Calculated properties

DFT-PBEsol gives a substitutional niobium impurity in diamond cubic Si (charge +1, Nb relaxed off the site) (remark: from a small supercell, whose images affect the defect strongly) a smallest eigenvalue of the on-site force-constant matrix of Nb of 7.3 eV/Å², an intermediate principal value of the onsite force-constant tensor Φii of the niobium atom of 16.5 eV/Å² and a maximum principal value of the onsite force-constant tensor Φii of the niobium atom of 16.5 eV/Å².